DFT results

Q: What does HSE06 give for ZnGaF$_5$ in Immm (-1.5% [100] uniaxial strain) (remark: doubtful: two programs disagree under PBEsol)?
A: The strain energy is 2.065 meV/atom.